Task: estimate the HSE06 on r2SCAN+rVV10 geometries result for a bilayer of GaSe-type GaInS2 (S-In-Ga-S from the bottom) on SnSe2 in AbC AbbA stacking (atomic planes listed from the bottom, A/B/C for anions, layers strained to share one in-plane unit cell) (remark: not checked against measurements).
Answer: VBM with respect to the top-side vacuum level (at 0.22 of the way from Γ to M) -6.044 eV, contribution of layer 1 from the bottom to the valence band maximum 100 %, contribution of layer 2 from the bottom to the valence band maximum 0.00 %, CB edge position (M point) vs. top vacuum level -4.642 eV, contribution of layer 1 from the bottom to the conduction band minimum 97 % and contribution of layer 2 from the bottom to the conduction band minimum 3 %

Task: estimate the DD-PBE0 on HSE06 geometries result for a pair made of Sc replacing Al and Li replacing Al in 2H-aluminum nitride (charge 0, spin 1, about Cs symmetry, nucleus: Al with 4 N at 1.87 to 1.88 Å, 1.88 Å from the atom with the most spin, mean of 2 alike).
Answer: quadrupole coupling constant C_Q(²⁷Al) 3.22 MHz and N↑ − N↓ in the atom's Voronoi cell -0.004 electrons

Task: estimate the HSE06 result for a Ge3≡Ge• dangling bond near the GeO2/Ge(111) interface (0.8 Å from interface 2 on the Ge side) (remark: one site in one model).
Answer: net spin moment of the cell at charge 0 1 μ_B, shortest interatomic distance from the Ge atom to a bonded neighbor, Ge, charge state 0 2.440 Å, IAO atomic charge of Ge for the defect in charge state 0 0.10 e and max. Hirshfeld spin per atom (Ge, q = 0) 0.53 μ_B

Q: What does r2SCAN+rVV10 with PBEsol's Born charges and ε∞ give for Bi/Sc co-doped CaTiO3 perovskite (2 Bi replacing Ca and 2 Sc replacing Ti per 8 f.u.) (one special quasirandom structure, stress-free geometry, space group P1, pseudocubic a ≤ b ≤ c, mechanically clamped single domain at 0 K) (remark: this method missed its lab check; the perovskite cell's tilts and polarity may come from its cation order; the cell is polar, so this may be a frozen ferroelectric's response; r2SCAN+rVV10 overestimates undoped CaTiO3's permittivity)?
A: The static relative permittivity ε_r (lowest principal value) is 62.3, the intermediate principal component of the diagonalized static dielectric tensor is 81.9 and the largest principal component of the total (electronic + ionic) static dielectric tensor is 102.

Q: What does ωB97X-D3(BJ) give for the first-order saddle point along the gas-phase oxidative-addition pathway from MoCl4 + GeH4 to MoH(GeH3)Cl4 (S = 0 pathway)?
A: The distance between the Ge and H atoms of the bond being broken is 2.03 Å, the Ge–H Mayer BO (bond being broken) is 0.13, the bond-forming Mo···Ge distance is 2.60 Å, the Mayer bond order (MBO) of the Mo–Ge bond being formed is 0.76, the bond-forming Mo···H distance is 1.65 Å and the Mayer bond order (MBO) of the Mo–H bond being formed is 0.78.

Task: estimate the PBEsol result for the band of the Si-O stretch of OH bonded to In and Si (one mode per cell) at the reacting site after the step O-H* + InMe3 → O-InMe2* + CH4 on low-cristobalite SiO2(101) (single-silanol coverage: 4.9 nm⁻²) (supercell cross-section 1.6 nm²) (remark: such values missed their lab check in r2SCAN+rVV10; the product may have lower forms).
Answer: harmonic wavenumber 844 cm-1

Q: What does HSE06 give for an N vacancy near the interface of SiO2 on GaN(1-100) (0.5 Å into the GaN from interface 1, at a site bonded to 3 Ga + 1 Si, Fermi level at the VBM of GaN, against N2 molecules) (remark: one site in one model; not checked against measurements)?
A: The formation energy for a defect charge of -1 is 6.83 eV, the formation energy for a defect charge of -2 is 10.96 eV and the formation energy for a defect charge of -3 is 15.62 eV.

Task: estimate the PBE0-D3(BJ) on r2SCAN+rVV10 geometries result for the reaction P=O + H2 → P(H)-OH of one molecule with one P=O bond in Si32P4O74 model of phosphosilicate glass with one phosphorus atom per eight silicon atoms (one site chosen for a low-lying TS, bond length 1.46 Å, attacked P neighbors: 4 O, double-bond O neighbors: 1 P) (remark: the glass is a bond-switching model; the highest of 2 saddles).
Answer: calculated E_LUMO − E_HOMO at Γ for the TS cell 7.11 eV

Task: estimate the HISS result for a regular Hf-O bond near the interface of orthorhombic Hf0.5Zr0.5O2(100) on amorphous SiO2 (0.2 Å into the orthorhombic Hf0.5Zr0.5O2 from interface 1, total charge 0, reaction: among the atoms of Hf-O + HF, a step that breaks Zr-O, Hf-O, Hf-O, Hf-O, Si-O and F-H and forms Zr-O, Hf-O, Hf-O, Si-F and O-H) (remark: one path at one site in one model; a more direct path may be much lower; an end point may not be fully relaxed; the path dips below its end; not checked against measurements).
Answer: backward barrier 1.55 eV

Q: What does r2SCAN+rVV10//rev-vdW-DF2 give for the reaction Cu(hfac)(cod)* → Cu(CF3C(O)CC(CF3)O)(cod)* + H* on Al-terminated θ-CuAl2(001) precovered with 3.8 C2H5 per nm² (1.83 nm² cell, cod: 1,5-cyclooctadiene, hfac: hexafluoroacetylacetonate) (remark: the same calculation in rev-vdW-DF2 missed its lab check on clean surfaces' barriers; the surface itself rearranges; the layer rearranges into a higher form than its reference, and a lower one may exist)?
A: The apparent activation barrier, referenced to the gas-phase reactant is -0.58 eV.

Task: estimate the RPBE on rescaled r2SCAN geometries result for a free-standing 1.27 nm thick (101) film of Os2Al3 [I4/mmm] (21 atomic layers, both faces Al-terminated and cut 0.59 Å above the next Al layer, 300 K, current along [010]) (remark: not checked against measurements; functionals differ widely on its moments).
Answer: Sharvin conductance per width G_Sh/W at a Fermi-level offset of -0.2 eV 8.29 G₀/nm, Sharvin conductance per width G_Sh/W at a Fermi-level offset of -0.1 eV 8.61 G₀/nm, Sharvin conductance per width G_Sh/W at a Fermi-level offset of +0.1 eV 7.97 G₀/nm and Sharvin conductance per width G_Sh/W at a Fermi-level offset of +0.2 eV 6.48 G₀/nm

Task: estimate the harmonic transition-state theory on optB88-vdW//rev-vdW-DF2 result for Ta(CH3)(NH)Cl(ads) → Ta(CH3)Cl(ads) + NH(ads) on ε-TaN(10-11) (N termination) (remark: the same calculation in rev-vdW-DF2 missed its lab check on barriers; the saddle has no imaginary mode on a rigid slab).
Answer: log10 k_fwd (s⁻¹) at 200 °C 2.2, log10 k_fwd (s⁻¹) at 300 °C 4.0, log10 k_fwd (s⁻¹) at 400 °C 5.3 and base-10 logarithm of the per-site reverse rate constant in s⁻¹ at 300 °C and unit coverages 8.2

Q: What does transition-state theory on rev-vdW-DF2//r2SCAN+rVV10 give for the reaction NH3(g) + C2H5* → NH2* + C2H6(g) (exchange with a surface group; the molecule's H atom bonds to the surface group's C atom, and the rest of the molecule stays on the surface) at a surface In atom on otherwise H-terminated InN(0001) (75% H coverage of the top-layer atoms, H bonded to a neighbouring In, lateral cell area 1.30 nm²) (remark: not checked against measurements)?
A: The log10 r (r in s⁻¹ per free site), from the gas phase at 1 Torr and 400 °C is 2.4, the log10 r (r in s⁻¹ per free site), from the gas phase at 1 Torr and 550 °C is 2.4, the log10 r (r in s⁻¹ per free site), from the gas phase at 1 Torr and 700 °C is 2.4, the log₁₀ of the first-order rate constant for reaction from the adsorbed state, in s⁻¹, at 400 °C is 2.8, the log₁₀ of the first-order rate constant for reaction from the adsorbed state, in s⁻¹, at 550 °C is 4.5 and the log₁₀ of the first-order rate constant for reaction from the adsorbed state, in s⁻¹, at 700 °C is 5.7.

Task: estimate the TASK result for an O vacancy near the interface of ZrO2/SiO2 on the (001) surface of Si (d = 2.3 Å into a-SiO2 from the second SiO2–ZrO2 interface (#3), 2 Si nearest neighbours) (remark: one site in one model; a metastable level in HSE06; includes a wider rearrangement of the stack; not converged with the cell's size; the same calculation in HSE06 missed its lab check).
Answer: (+2/+1) charge transition level above the Si VBM 0.15 eV

Q: What does r²SCAN give for a Ga atom (bonded to 4 O; 3.65 Å from the defect) at an O vacancy holding one H (charge +1; as H on metal; the missing O was bonded to 2 Ga and 2 Zn; nearest metals Zn at 1.9 Å, Ga at 1.9 Å, Zn at 2.4 Å, Ga at 2.4 Å and Zn at 3.4 Å) in a-GaZnO (Ga:Zn = 2:1) (remark: not checked against measurements; a learned potential made the glass; without the cell's charged background, about 0.2 eV higher per unit of positive charge; with the core hole its sign may differ)?
A: The initial-state Ga 1s core-level shift (CLS) from the mean Ga binding energy in the defect-free film is 0.28 eV and the defect-induced initial-state shift in the Ga 1s binding energy of the same atom is -0.03 eV.

Task: estimate the HSE06 result for the O interstitial near the SiO2/4H-SiC(11-20) interface (7.4 Å from interface 2 inside 4H-SiC, 1 C + 1 Si bonds in charge state 0, 4 Si bonds in charge state -2) (remark: one site in one model).
Answer: net spin moment of the cell at charge -1 1 μ_B, distance from the O atom to its nearest bonded neighbor, C, in the -1 charge state 1.399 Å, IAO atomic charge of O for the defect in charge state -1 -0.67 e and max. Hirshfeld spin per atom (Si, q = -1) 0.15 μ_B

Task: estimate the r²SCAN result for an O atom (of a hydroxyl; neighbours Zn at 1.96 Å (which has 5 O), Zn at 2.03 Å (4 O), In at 2.56 Å (4 O); H at 0.974 Å; 0.97 Å from the defect) at interstitial H (charge -1; as a hydroxyl; nearest metals Zn at 2.4 Å, Zn at 2.4 Å, Zn at 2.4 Å, Ga at 2.6 Å and In at 2.7 Å) in amorphous In-Ga-Zn oxide (In:Ga:Zn = 1:3:2) (remark: such values missed their lab check; a learned potential made the glass; metals trap two of the electrons, and in HSE06 such forms are almost never as stable as charge +1; includes a lasting rearrangement of the glass).
Answer: ¹⁷O quadrupolar coupling constant C_Q -6.31 MHz and quadrupole asymmetry parameter η 0.64

Task: estimate the HSE06 result for Ni at a substitutional site in diamond cubic silicon [No. 227] (remark: less sure for a partly filled d or f shell; this method missed its lab check).
Answer: (0/+) CTL above the VBM 0.21 eV and (0/+) CTL below the CBM 0.94 eV
In experiments on Si (Fd-3m), the defect level above the valence band is 0.16 eV (for Ni, donor, (+/0), substitutional, activation enthalpy, DLTS) and the defect level above the valence band is 0.14 eV (single crystal, for Ni, donor).

Task: estimate the RPBE result for diffusion of the pair of substitutional P and a vacancy on Al sites along the Σ5 (310)[001] symmetric tilt grain boundary in CsCl-type IrAl (remark: not checked against measurements).
Answer: point-defect segregation energy from bulk IrAl (negative if exothermic) -1.50 eV

Q: What does r2SCAN+rVV10 give for a ferroelectric Pca2_1 Hf0.5Zr0.5O2(001) film sandwiched between Ti-terminated TiN(111) electrodes under short-circuit conditions (8 cation planes thick, ordered alloy, rock-salt TiN strained to fit the film, abrupt single-domain model, polarization counted from cubic fluorite, with Ta in place of the metal of the electrode's first plane at its top interface, polarized toward the top interface, at the interface that the polarization points toward) (remark: not checked against measurements)?
A: The interplanar distance from the film's interfacial cation layer to the nearest electrode plane is 2.59 Å, the electrode rumpling (first atomic layer) is 0.41 Å, the areal Bader charge density of the nearer half of the electrode is 2.03 e/nm², the Bader atomic charge averaged over the film's outermost O atoms is -1.33 e and the signed distance from the film's outermost cation plane to its outermost oxygen atom (outward positive) is 1.40 Å.

Task: estimate the r2SCAN on HSE06 geometries result for Y replacing Ti in rutile titanium dioxide (charge 0, spin 1/2, about C1 symmetry, nucleus: Y with 6 O at 2.15 to 2.20 Å, part of the defect, 3.52 Å from the atom with the most spin) (remark: the isotropic part lacks core polarization).
Answer: ⁸⁹Y Fermi contact coupling a_iso 0.39 MHz and ⁸⁹Y dipolar hyperfine coupling constant T (A∥ = A_iso + 2T) -0.05 MHz

Task: estimate the r²SCAN result for Os replacing Rh in rhodium aluminide [No. 221] (remark: not checked against measurements).
Answer: Os impurity formation energy, referenced to bulk Os and bulk Rh 0.98 eV

Task: estimate the rev-vdW-DF2 result for atomic H adsorbed on Al-terminated RuAl(100) precovered with 1.9 chd per nm² (1.61 nm² cell, chd: 1,3-cyclohexadiene) (remark: this method missed its lab check on clean surfaces; the program warned about an electronic state; the clean surface's cell may differ in width).
Answer: change in E_ads with respect to the pristine surface (positive = less strongly bound) -0.05 eV

Q: What does B3LYP-D4/C-PCM with no outer waters give for the water-solvated [B(H2PO4)2(OH)(H2O)] complex (tetrahedral, singlet, ligand bound by 2 phosphoryl O, protonated at phosphoryl O ×4; ligand, in any protonation state: phosphate)?
A: The largest harmonic wavenumber is 3811 cm-1.